Task: estimate the r²SCAN+D4 result for the neutral point defect Cd_Zn (next to 3 S and 1 Se) in Zn3Cd3S2Se4 in P3m1, no. 156 (48-atom supercell, elemental reference states).
Answer: defect formation enthalpy ΔH_f 0.0 eV

Q: What does DFT-PBEsol give for As substituting for S (site 1 of 3) in WSn3S5Se3 in Cm (1 in 10) (remark: doubtful: the cell isn't fully relaxed)?
A: The energy of substitution is 1.5 eV.

Task: estimate the DFT-PBEsol result for FeCoB2 in Amm2.
Answer: average volume per atom 8 Å^3/atom

Q: What does MACE-MPA-0 (machine-learned potential) give for the point defect Ni_Al in AlPd2Y in P63/mmc, no. 194 (1/8 substitution)?
A: The energy of substitution is 1.6 eV.

Task: estimate the DFT-PBEsol result for Ga2In5PSb6 in R3m, no. 160.
Answer: B_0 47 GPa

Q: What does PET-MAD-S 1.6 (machine-learned potential) give for the neutral point defect C_i in CuPd5Se8 in I-4m2, no. 119 (28-atom supercell, elemental reference states)?
A: The defect formation enthalpy ΔH_f is 3.4 eV.

Q: What does DFT (r2SCAN) give for the point defect As_Te in HgCdMg2Te4 in I-4, no. 82 (1/16 substitution)?
A: The cell parameter a is 6.489 Å, the c-axis length is 12.96 Å, the mean distance between the dopant and its 4 nearest neighbours is 2.588 Å and the atomic volume change ΔΩ/Ω_0 is -1.377 %.

Task: estimate the hybrid DFT (HSE06) result for the (100) surface of CdZn4Se4Te in I-4m2 (8.2 Å film).
Answer: ionization energy 6.0 eV

Task: estimate the r²SCAN+rVV10 result for the neutral point defect In_Mn in In2MnGeO6 in R3, no. 146 (40-atom supercell, elemental reference states) (remark: doubtful: it includes the strain energy of another functional's geometry).
Answer: defect formation enthalpy ΔH_f 1.6 eV

Q: What does DFT-PBEsol give for AlIn4Sb5 (100) in I-4m2, no. 119 (4.6 Å thick film)?
A: The surface energy σ is 0.4 J/m^2.

Q: What does hybrid DFT (HSE06) give for a neutral Cu vacancy (4-fold site) in Cu4GaP10 in R3m (30-atom cell)?
A: The mean density of states in a window of roughly ±0.4 eV centred on E_F is 0.374 states/eV per atom.

Q: What does DFT-PBEsol give for AuBa2Se in Pmmn, no. 59 (remark: without LO-TO splitting)?
A: The top zone-centre optical mode is 120 cm^-1.